Bi1 F8 Li1 Pb1 (I-4) was studied in r2SCAN meta-GGA, where its density equals 6.48 g/cm3, its E_compound − E_competing phases equals 32 meV atom⁻¹ and its cohesive energy E_c equals 3.72 eV per atom.